1. K4Ba3V4O15 in R-3m: r2SCAN+U formation energy -2.64 eV/atom
2. EuYON in P4/nmm: DFT (r2SCAN) density 7.36 g/cm³, energy above competing phases 15 meV/atom, cohesive energy 5.96 eV/atom, states at Fermi level 0.42 per eV per atom